Simulation summary

W(110) (clean surface), reaction C3H9Si* + H2O → C3H10OSi + H* at a full inhibitor layer of chlorotrimethylsilane (bound by SiMe3Cl → SiC3H9* + Cl*; 2.0 per nm²), 1.48 nm² supercell, gas pressure 10 Pa / transition-state theory on optB88-vdW//r²SCAN+rVV10 (remark: r2SCAN+rVV10 missed its lab check on layers' densities and losses; a higher saddle may lie on the way; with estimated vibrations) / decadic logarithm of the reverse reaction rate constant, k in s⁻¹, at 250 °C: -2.5 / log10 of the reactive uptake coefficient at 250 °C: -4.6
amorphous Al2O3 with 7.2 OH per nm², reaction MoCl5 → MoCl4* + Cl* at a full inhibitor layer of iodoethane (bound by EtI + H* → C2H5* + HI; 4.5 per nm²), less one molecule per cell,, 1.11 nm² cell, gas at 10 Pa / transition-state theory on rev-vdW-DF2//r²SCAN+rVV10 (remark: not checked against measurements; a higher saddle may lie on the way; a product has no bond to the surface, and might desorb; a surface atom is drawn up, over an unknown barrier; an unconfirmed saddle; one patch of a glass that a learned potential made; other bonds change too; the slab has a lower form; with estimated vibrations) / decadic logarithm of the reverse reaction rate constant, k in s⁻¹, at 400 °C: 2.1
Cu(111) (clean surface), reaction Hf(NO3)4 → HfN4O12* (with its ring open) at a full inhibitor layer of butanethiol (bound by BuSH → C4H9S* + ½ H2; 6.1 per nm²), 1.48 nm² supercell, gas pressure 10 Pa / transition-state theory on optB88-vdW//r²SCAN+rVV10 (remark: not checked against measurements; a higher saddle may lie on the way; a product has no bond to the surface, and might desorb; a surface atom is drawn up, over an unknown barrier; an unconfirmed saddle; with estimated vibrations) / decadic logarithm of the reverse reaction rate constant, k in s⁻¹, at 250 °C: -1.1
Mo(110) (clean surface), reaction MoO2Cl2 → MoOCl2* + O* at a full inhibitor layer of trichloro(propyl)silane (bound by Si(nPr)Cl3 → SiC3H7* + 3 Cl*; 2.0 per nm²), 1.54 nm² supercell, gas pressure 10 Pa / transition-state theory on rev-vdW-DF2//r²SCAN+rVV10 (remark: not checked against measurements; its electronic state is in doubt; the inhibitors move aside, over an unknown barrier; with estimated vibrations) / decadic logarithm of the reverse reaction rate constant, k in s⁻¹, at 400 °C: 11.6 / log10 of the one-way (forward) rate per site in s⁻¹ at 400 °C, with no reverse reaction: 4.2